{"formula": "orthorhombic Sr2Zr2P3Cl3", "sg": "Amm2", "case": "under 0.5 GPa pressure", "xc": "DFT-PBE", "computed energy band gap [eV]": 0.0}